Simulation summary

1. AlH<sub>3</sub>Cl* → AlH<sub>3</sub>* + Cl* on Mo(110): harmonic transition-state theory on rev-vdW-DF2 (remark: this method missed its lab check on barriers) log10 of the backward rate constant in s⁻¹ (300 °C, per site at unit coverages) 5.6